Calculated properties

- methylated amorphous SiO2 (a model of SiOCH), with 2.8 Si-CH3 and 1.4 OH per nm², reaction O-[C4H12NSi]* + Ru(EtCp)2 → O-Ru(EtCp)* + [C4H12NSi]EtCp (Ru(EtCp)2 = bis(ethylcyclopentadienyl)ruthenium) at a full inhibitor layer of bis(dimethylamino)dimethylsilane (bound by SiMe2(NMe2)2 + H* → SiC4H12N* + C2H7N; 0.7 per nm²), 1.45 nm² cell: HSE06-D3(BJ)//r²SCAN+rVV10 (remark: not checked against measurements; a higher saddle may lie on the way; from a constrained structure, not a true saddle; one patch of a glass that a learned potential made; the slab may have a lower form) transition-state energy referenced to the reactants at infinite separation 3.34 eV, energy barrier with respect to the adsorbed state 4.21 eV